Computed values

Sn₄SiC₄Ge (I4̄, No. 82) / PET-OMat-S+D3(BJ) (machine-learned potential) / Hill-averaged shear modulus GH 77.02 GPa / isotropic Young's modulus in the Voigt–Reuss–Hill (VRH) scheme 188.2 GPa / elastic stiffness c11 198.9 GPa / elastic stiffness c12 60.62 GPa / elastic stiffness c13 76.89 GPa / elastic stiffness c33 187.0 GPa
Ga₆P₅As (Cm, No. 8), Zn_Ga center (site 5 of 6), 1/18 substitution / PBE+D3(BJ) / calculated max. energy gap near EF 0.599 eV / calculated occupied-unoccupied gap 0.000 eV
spinel MgGa₂O₄ / PBE0@PBE / calculated band gap 5.45 eV
lutetium scandium tantalum oxide (LuScTa₂O₈) (C2, No. 5) / HSEsol / calculated max. energy gap near EF 5.403 eV / calculated occupied-unoccupied gap 5.403 eV
(110)-oriented SiCO₄ surface (C222₁, No. 20), 4.4 Å thick film / PBE+D3(BJ) / ionization energy 8.25 eV
Cs₂InAlBr₂Cl₄ (I4/mmm, No. 139) / PBE (remark: doubtful: the cell and its end members may not have kept one structure) / enthalpy of mixing ΔH_mix from the Fm3̄m end members Cs₂InAlBr₆ and Cs₂InAlCl₆ 1.701 meV atom⁻¹
HfSSe (C2/m), sheet, 3 layers / SevenNet-l3i5+D3(BJ) (machine-learned potential) / cleaving energy 0.42 J/m2
(112̄0)-oriented CsSbF₆ surface (R3̄, No. 148), 7.6 Å thick film / optB88-vdW / surface energy σ 0.24 J/m2
B1 NaF / r²SCAN / total (electronic + ionic) dielectric constant 4.7; vs measured: static permittivity = 5.08 (298 K)
titanium cobalt silicide (TiCoSi) (P31m, No. 157), Ga_Si center (next to 3 Co and 6 Ti), 1/9 substitution / PBE / D(E) averaged from about 0.4 eV below to about 0.4 eV above EF 0.732 states/eV per atom
CoRuCuAl (I-4m2), Ga substituting for Cu, 1 in 8 / PBEsol / cell parameter a 3.715 angstrom / unit-cell edge length c 7.119 angstrom / average bond length at the dopant site (12 nearest neighbors) 2.611 angstrom / per-atom volume change ΔV/V0 0.675 %
(112̄0)-oriented ordered CdS₀.₂Te₀.₈ surface (R3m, No. 160), 9.2 Å thick film / PBE+D3 / ionization energy 5.42 eV
Sc₂B₂S₅O (C2, No. 5) / PBE / longitudinal wave speed cL in a polycrystal 6.380 km s⁻¹ / polycrystalline transverse sound velocity 3.275 km s⁻¹ / θD^el 419.7 K
(101̄0)-oriented intermetallic W₂Mo surface (P3̄m1, No. 164), 15.4 Å thick film / EAM (force field) / surface energy σ 2.99 J/m2
In2SeS (R3m), sheet, 3 layers / r2SCAN+D3(BJ) (remark: doubtful) / conduction band minimum below the vacuum level 4.50 eV
CuPt-ordered In₀.₅Ga₀.₅P, Zn_Ga center, x_Zn = 14.3% / PBE / cell parameter a 4.036 angstrom / unit-cell edge length c 20.00 angstrom / average bond length at the dopant site (4 nearest neighbors) 2.424 angstrom / per-atom volume change ΔV/V0 -0.466 %
In₄AlP₃As₂ (R3m, No. 160) / PBE (remark: doubtful: it includes the strain energy of another functional's geometry) / formation energy -0.25 eV per atom
W2MoS3Se3 (Cm), sheet, 1 layer / optB86b-vdW (remark: doubtful: it includes the strain energy of another functional's geometry) / formation energy -0.72 eV per atom
Al4Zr2C5 (R-3m), neutral C vacancy (next to 3 Al and 3 Zr), 33-atom cell / PBEsol / average displacement of first-nearest-neighbor atoms away from the defect site 0.134 angstrom / maximum host-atom displacement Δr_max 0.159 angstrom
Ga3AsSb2 (P3m1), Ge substituting for Sb (site 2 of 2), 25% Ge / LAK (remark: doubtful) / D(E) averaged from about 0.4 eV below to about 0.4 eV above EF 0.206 states/eV per atom
Pd4Sb4Te3Se (R3) / r²SCAN / crystallographic density Dx 8.084 g/cm³ / average nearest-neighbor distance 2.696 angstrom / cell parameter a 9.286 angstrom / unit-cell edge length c 11.34 angstrom / mean bond length at the Se site for 4-fold coordination 2.725 angstrom / mean bond length at the Te site for 4-fold coordination 2.775 angstrom
stranskiite (CuZn₂As₂O₈) / PBEsol0 / calculated band gap 4.56 eV
Mg₂GeSiO₆ (R3, No. 146), Al_Si center, 1/4 substitution / r²SCAN (remark: doubtful: the cells may be in different spin or electronic states, so their differences needn't come from the stated change) / total spin magnetic moment of the cell 0.000 μ_B / largest atomic spin magnetic moment 0.000 μ_B
SiC (P-6m2), (11-20) surface, 9.3 Å film / PBE / ionization energy 5.02 eV; vs measured: SiC (cubic, F-43m): ionisation energy = 7 eV (photoemission threshold)
titanium molybdenum silicide (TiMo₂Si₆) (C222, No. 21) / r²SCAN / formation energy -0.47 eV per atom
ordered Hf₀.₇₅Ti₀.₂₅N (Pm3̄m, No. 221), vanadium replacing titanium, 1/4 substitution / SCAN (remark: doubtful: the run may have ended in a false, metastable or unconverged electronic or spin state) / D(E) averaged from about 0.4 eV below to about 0.4 eV above EF 0.395 states/eV per atom / total spin magnetic moment of the cell 0.017 μ_B / largest atomic spin magnetic moment 0.004 μ_B
strontium hafnium oxide (Sr₂HfO₄) (Pbam, No. 55), Ca_Sr center, 1/8 substitution / LDA (remark: doubtful: it includes the strain energy of another functional's geometry) / ΔE_sub -0.26 eV
Cs2KScV2O8 (P3m1) / PBE (remark: doubtful) / direction-averaged hole mass mh (harmonic mean) 3.443 mₑ
CeRuPO (P4/nmm, No. 129) / PBEsol / spin polarization ratio near the Fermi energy 58.92 % / largest atomic spin magnetic moment 0.484 μ_B
Pt₅Ni₃Ge₂Si₆ (Pm, No. 6), neutral V_Ni center (site 2 of 3), 32 atoms/cell / PBE / D(E) averaged from about 0.4 eV below to about 0.4 eV above EF 0.307 states/eV per atom
lanthanum manganese ruthenium silicide (LaMnRuSi₂) (I4̄m2, No. 119), (100) facet, 4.1 Å thick film / PBEsol / magnetic moment per atom 0.69 Bohr magnetons per atom
Pt2InAs (Pmn21), (100) surface, 5.5 Å film / PBE / work function φ 4.72 eV